Calculated properties

- calcium ferrite-type MgAl2O4 in Pnma: r2SCAN meta-GGA optical permittivity ε_opt 3.09, min. optical phonon freq. 121 1/cm, frequency of the highest optical mode at the Γ point (LO–TO splitting included) 904 1/cm, inverse effective dielectric constant (1/ε∞ − 1/ε_0) 0.255; vs measured: MgAl2O4 (Fd-3m): electronic permittivity 3 (square of refractive index)
- hexagonal ErGaO3: r2SCANh optical permittivity ε_opt 3.73, frequency of the lowest-lying optic mode at the zone centre 80 1/cm, frequency of the highest optical mode at the Γ point (LO–TO splitting included) 738 1/cm
- In2V2O7 in Fd-3m: HSE06, on the structure from r2SCAN+U optical permittivity ε_opt 6.10
- Mg3MnS4 in P-43m: HSE06, on the structure from r2SCAN optical permittivity ε_opt 3.98